Formula	Space group	System	Method	Result
Al2 C1 O1	P-4m2	biaxially strained by +2% in the (001) plane, cell otherwise fixed	DFT (r2SCAN)	average distance from each atom to its closest neighbor 1.951 angstrom; minimum first-shell distance around O 1.987 angstrom; longest center-to-vertex distance in the O coordination polyhedron 1.987 angstrom
GeSi4C	Imm2	on the lattice of SnSi4C	DFT (r2SCAN)	average distance from each atom to its closest neighbor 2.245 angstrom; mean distance between the germanium site and the 2 closest atoms 2.217 angstrom
Ca2InSbO6	C2/m	+1.6% biaxial strain in the (100) plane, other dimensions held	DFT (r2SCAN)	average distance from each atom to its closest neighbor 2.087 angstrom; minimum first-shell distance around O 1.998 angstrom; longest center-to-vertex distance in the O coordination polyhedron 2.454 angstrom
Cl6 Ge1 K2	I4/m	+1.5% [100]/[001] shear strain	DFT (r2SCAN)	average distance from each atom to its closest neighbor 2.532 angstrom; minimum first-shell distance around Cl 2.305 angstrom; longest center-to-vertex distance in the Cl coordination polyhedron 2.310 angstrom
Ga1 N1 Zr2	R-3m	lattice parameters set to Ti2GaN values	DFT (r2SCAN)	average distance from each atom to its closest neighbor 2.283 angstrom; mean distance between the zirconium site and the 3 closest atoms 2.149 angstrom
Sr4Sb2O	I4mm	+2% uniaxial strain along [001], other dimensions held	DFT-PBEsol	average distance from each atom to its closest neighbor 2.858 angstrom; minimum first-shell distance around O 2.472 angstrom; longest center-to-vertex distance in the O coordination polyhedron 2.592 angstrom
C1 Ta1	Cmcm	lattice parameters set to TaB values	DFT (r2SCAN)	average distance from each atom to its closest neighbor 2.068 angstrom; mean distance between the carbon site and the 2 closest atoms 2.172 angstrom
Ba1 Ca1 O8 W2	I-4m2	lattice parameters set to BaSrW2O8 values	hybrid DFT (HSE06)	average distance from each atom to its closest neighbor 1.919 angstrom; mean distance between the calcium site and the 8 closest atoms 2.687 angstrom